Calculated properties

Formula & Symmetry & System & Method & Surface energy [J/m²] \\
\hline
WMoSi4 & P4/mmm & (110) surface, 6.8 Å film & PET-OMat-S (machine-learned potential) & 2.04 \\
lautite (CuAsS) & - & (001) surface, 8.1 Å film & DFT (PBEsol) & 1.08 \\